Computed values

When trigonal LaYCu$_{2}$GeSi [P3m1] is calculated with DFT (r2SCAN), the average Bader volume of La is 22.5 Å³, the average Bader volume of Y is 15.3 Å³, the average Bader volume of Cu is 17.4 Å³, the average Bader volume of Ge is 24.7 Å³ and the average Bader volume of Si is 24.2 Å³.